{"formula": "Cs2InBr4Cl", "sg": "I4mm", "xc": "HSE06", "theoretical band gap [eV]": 3.9}
{"formula": "IrCo5Al6", "sg": "Cmmm", "case": "(010) surface, film 6.1 angstroms in thickness", "xc": "HISS", "theoretical band gap [eV]": 0.0}
{"formula": "ordered Cd0.6Hg0.4Se0.2Te0.8", "sg": "R3m", "case": "(11-20) surface, film 4.5 angstroms in thickness", "xc": "N12-SX", "theoretical band gap [eV]": 2.4}
{"formula": "WIr3", "sg": "Pm-3m", "case": "(111) surface, 8.9 Å film", "xc": "HSEsol", "theoretical band gap [eV]": 0.0}
{"formula": "Nb2Sn", "sg": "I4/mmm", "case": "(001) surface, film 18.1 angstroms in thickness", "xc": "HISS", "theoretical band gap [eV]": 0.0}
{"formula": "LaScNiP2", "sg": "P63mc", "case": "(10-10) surface, film 6.9 angstroms in thickness", "xc": "HSE06", "theoretical band gap [eV]": 0.0}
{"formula": "ordered Hf0.5Zr0.5S0.5Se1.5", "sg": "Cm", "xc": "HISS", "theoretical band gap [eV]": 1.5}
{"formula": "Co2HfGe2", "sg": "Fmmm", "xc": "HSE06", "theoretical band gap [eV]": 0.0}
{"formula": "CoIr7Ge8", "sg": "R3", "xc": "r²SCAN", "theoretical band gap [eV]": 0.0}
{"formula": "ordered Zr0.5Ti0.5S2", "sg": "P2/m", "xc": "GFN1-xTB (tight binding)", "theoretical band gap [eV]": 0.2}
{"formula": "AuAg2In", "sg": "I4/mmm", "case": "(100) surface, film 4.1 angstroms in thickness", "xc": "HSE06", "theoretical band gap [eV]": 0.0}
{"formula": "BeCdSSe", "sg": "P3m1", "xc": "PBEsol", "theoretical band gap [eV]": 1.0}
{"formula": "Mg2Au4AgAl", "sg": "R-3m", "xc": "HSEsol", "theoretical band gap [eV]": 0.0}
{"formula": "Ta3Ti3In2", "sg": "I4mm", "xc": "r2SCAN+rVV10+SOC", "theoretical band gap [eV]": 0.0}
{"formula": "Zr4Zn3Al", "sg": "P4/mmm", "case": "(110) surface, 4.3 Å film", "xc": "r²SCAN", "theoretical band gap [eV]": 0.0}
{"formula": "SrCuMnSe3", "sg": "P21/m", "case": "(010) surface, film 5.9 angstroms in thickness", "xc": "HSE06", "theoretical band gap [eV]": 0.0}
{"formula": "Ir4Zn5", "case": "(110) film, about 11 Å thick ({100} on the underlying cubic axes)", "xc": "MS0", "theoretical band gap [eV]": 0.0}
{"formula": "NbCo", "sg": "Pnma", "xc": "HISS", "theoretical band gap [eV]": 0.0}
{"formula": "MnAl2", "sg": "Fddd", "case": "(010) surface, 5.9 Å film", "xc": "PBEsol+DMFT", "theoretical band gap [eV]": 0.0}
{"formula": "BiSF", "sg": "P3m1", "case": "sheet, 3 layers", "xc": "HSE06+D3", "theoretical band gap [eV]": 1.1}
{"formula": "ordered Zr0.75Ti0.25SSe", "sg": "Cm", "xc": "HSE06+D3(BJ)", "theoretical band gap [eV]": 1.0}
{"formula": "potassium manganese trichloride", "sg": "P4/mbm", "case": "(100) surface, film 3.4 angstroms in thickness", "xc": "HSE06", "remark": "not the ground state", "theoretical band gap [eV]": 3.7}
{"formula": "Zr3CuAl3Si2", "sg": "P-62m", "case": "(10-10) surface, film 17.4 angstroms in thickness", "xc": "TASK", "theoretical band gap [eV]": 0.0}
{"formula": "NbMo2Se6", "sg": "Cm", "xc": "vdW-DF2", "theoretical band gap [eV]": 0.0}
{"formula": "Hf5Fe4Pd", "sg": "P4/mmm", "case": "(101) surface, film 6.0 angstroms in thickness", "xc": "HSE06", "theoretical band gap [eV]": 0.0}
{"formula": "RhPt3In", "case": "(001) film, t_film ≈ 8 Å, surface ∥ parent {110}_tet, Al replacing the outermost In", "xc": "HSE06", "theoretical band gap [eV]": 0.0}
{"formula": "SrPdSb", "sg": "I41md", "case": "(100) surface, film 9.0 angstroms in thickness", "xc": "HSE06", "theoretical band gap [eV]": 0.0}
{"formula": "EuCuGa3", "sg": "I4mm", "case": "(100) surface, film 4.2 angstroms in thickness", "xc": "HISS", "remark": "not the ground state", "theoretical band gap [eV]": 0.0}
{"formula": "ordered Ba0.5Sr1.5Ca2Bi2S", "sg": "Amm2", "xc": "PBEsol", "theoretical band gap [eV]": 0.6}
{"formula": "zirconium(IV) telluride", "sg": "P63mc", "case": "sheet, 3-layer", "xc": "HSE06+D3(BJ)", "theoretical band gap [eV]": 0.0}
{"formula": "ordered Cd0.4Zn0.6Se", "sg": "I-4m2", "case": "(100) surface, film 6.1 angstroms in thickness", "xc": "HSE06", "theoretical band gap [eV]": 2.5}
{"formula": "Nb5AlSn2", "sg": "I4/mcm", "case": "(101) surface, film 6.9 angstroms in thickness", "xc": "HISS", "theoretical band gap [eV]": 0.0}